DFT results

[HSE06] SSeSn, freestanding sheet: E_vac − E_VBM = 6.62 eV
[PBEsol] Hf2S3Se3Sn, freestanding sheet, both in-plane lattice constants changed by +3%: E_vac − E_VBM = 6.21 eV
[HSE06] BN, sheet: E_vac − E_VBM = 6.62 eV
[PBE] GeSe, sheet, +2% uniaxial strain in its plane, at right angles to a shortest lattice vector, other dimensions held: E_vac − E_VBM = 4.32 eV
[LDA] O2PbSn, freestanding sheet, both in-plane lattice constants changed by +3.2%: E_vac − E_VBM = 4.73 eV
[AM05] InS, freestanding sheet, uniaxially strained by +2.4% along a shortest lattice vector: E_vac − E_VBM = 6.25 eV
[PBE0@PBE] W2S3Se, sheet (remark: doubtful): E_vac − E_VBM = 5.92 eV
[WC] MoSTe3W, freestanding sheet: E_vac − E_VBM = 4.92 eV